{"formula": "LaNi2P2", "sg": "I4/mmm", "xc": "DFT (PBEsol)", "modulus of elasticity in shear [GPa]": 85, "modulus of elasticity [GPa]": 211}
{"formula": "Zn7MnIn16O32", "sg": "P-43m", "xc": "r²SCANh", "cell volume per atom [Å³ per atom]": 12.7}
{"formula": "GaAl3P4", "sg": "P-43m", "xc": "HSE06 hybrid DFT", "computed direct band gap [eV]": 2.31, "crystallographic density D_x [g cm⁻³]": 2.78, "E_hull (compound itself excluded from the hull) [meV per atom]": 3}
{"formula": "Be2SnGeP4", "sg": "I-4", "xc": "a search for surface states (r²SCAN)", "remark": "may differ on a face or cut of like energy", "computed extent of unoccupied surface states into the band gap [eV]": 0.56, "computed in-gap extent of occupied surface states above the bulk VBM [eV]": 0.00, "computed portion of the bandgap spanned by surface states [eV]": 0.56}
{"formula": "PrPd2Al (0 0 1)", "sg": "Pnma", "xc": "RPA, on RPBE's structures", "E_ads(H) from the RPA [eV]": -0.41}
{"formula": "Cs3IrF7", "sg": "P4/mbm", "xc": "r2SCAN meta-GGA", "formation enthalpy [eV/atom]": -2.52}
{"formula": "TaMoN2 (1 0 1)", "sg": "Pmmn", "xc": "r2SCAN meta-GGA", "workfunction [eV]": 4.24}
{"formula": "Ba2SiTe4", "sg": "P21/m", "xc": "DD-r²SCANH with spin-orbit coupling", "smallest vertical gap relative to the band gap E_g, both from DD-r2SCANH [eV]": 0.04}
{"formula": "Y4CuTe3 (0 1 0)", "sg": "Cmmm", "xc": "r²SCAN+rVV10", "E_surf [J/m^2]": 0.74}
{"formula": "Sr2ZnAsP", "sg": "Cmc21", "xc": "r²SCAN+rVV10", "computed bandgap energy [eV]": 0.90}
{"formula": "Mg7CdZn8Si16As32", "sg": "I-4", "case": "gap: own, wavelength: 589, thickness: 500", "xc": "r²SCAN with independent particles and r²SCANh's gap", "spread in the absorption edge across light polarizations [eV]": 0.16, "abs. coeff. (589 nm) [per μm]": 0.45, "maximum theoretical power conversion efficiency (PCE) of a solar absorber layer 500 nm thick [%]": 16.7, "ε_∞ (IPA)": 9.41}
{"formula": "tetragonal dimolybdenum nitride (0 0 1)", "xc": "RPBE", "DFT (RPBE) adsorption energy for O* [eV]": -0.33}
{"formula": "wurtzite CdS", "sg": "P63mc", "experiment": "density 4.82 g/cm³ (hexagonal, 298 K), cohesive energy 2.84 eV per atom (heats of formation)", "xc": "r²SCAN+rVV10", "crystallographic density D_x [g cm⁻³]": 4.79, "E_hull (compound itself excluded from the hull) [meV per atom]": -396, "cohesion energy [eV/atom]": 2.98}
{"formula": "wurtzite ZnO", "sg": "P63mc", "case": "no spin", "experiment": "ZnO (P63mc): band gap 3.35 eV (300 K)", "xc": "r2SCAN meta-GGA", "computed bandgap energy [eV]": 1.24}
{"formula": "calcium yttrium aluminate (11-23)", "sg": "R3m", "xc": "r2SCAN meta-GGA", "E_surf [J/m^2]": 0.95}
{"formula": "Bi7Ga16MoS32", "sg": "I4", "xc": "HSE06 hybrid DFT", "computed bandgap energy [eV]": 2.51}